Simulation summary

Calculations on the Mg_Al–Ge_Al pair in sapphire (Al2O3) (charge +1, spin 1/2, about C1 symmetry, nucleus: O with 4 Al at 1.84 to 2.06 Å, 2.73 Å from the atom with the most spin) with HSE06 (remark: HSE06, which gave the structure, may spread the hole too far) yield a smallest-magnitude principal value of the ¹⁷O hyperfine tensor of 5.24 MHz, an intermediate-magnitude principal value of the ¹⁷O hyperfine tensor of 5.33 MHz, a ¹⁷O A-tensor eigenvalue of largest magnitude of -18.5 MHz and a core contribution to the ¹⁷O Fermi contact term of 6.42 MHz.
Calculations on the Ta_Zr–Sc_Zr pair in monoclinic ZrO2 (charge -1, spin 1/2, about C1 symmetry, nucleus: O with 1 Zr at 2.02 Å, 1 Ta at 2.03 Å and 1 Sc at 2.17 Å, 2.03 Å from the atom with the most spin) with HSE06 yield a smallest-magnitude principal value of the ¹⁷O hyperfine tensor of -0.48 MHz, an intermediate-magnitude principal value of the ¹⁷O hyperfine tensor of 7.47 MHz, a ¹⁷O A-tensor eigenvalue of largest magnitude of 8.20 MHz and a core contribution to the ¹⁷O Fermi contact term of 0.11 MHz.
With HSE06, we obtain for a Zn_Ge center in rutile GeO2 (P42/mnm, #136) (charge +1, spin 3/2, about C2h symmetry, nucleus: O with 2 Ge at 1.86 Å and 1 Zn at 1.95 Å, 2.84 Å from the atom with the most spin, mean of 2 alike) a smallest-magnitude principal value of the ¹⁷O hyperfine tensor of -4.21 MHz, an intermediate-magnitude principal value of the ¹⁷O hyperfine tensor of -6.44 MHz, a ¹⁷O A-tensor eigenvalue of largest magnitude of -28.2 MHz and a core contribution to the ¹⁷O Fermi contact term of 7.18 MHz.
With HSE06, we obtain for S on O's site next to a vacancy of O in monoclinic HfO2 (P21/c) (charge +1, spin 1/2, on the O site with 3 Hf at a mean 2.08 Å and the O site with 3 Hf at a mean 2.08 Å, about C1 symmetry, nucleus: O with 4 Hf at 2.10 to 2.29 Å, 2.15 Å from the atom with the most spin) a smallest-magnitude principal value of the ¹⁷O hyperfine tensor of -4.18 MHz, an intermediate-magnitude principal value of the ¹⁷O hyperfine tensor of -4.39 MHz, a ¹⁷O A-tensor eigenvalue of largest magnitude of -16.3 MHz and a core contribution to the ¹⁷O Fermi contact term of 2.48 MHz.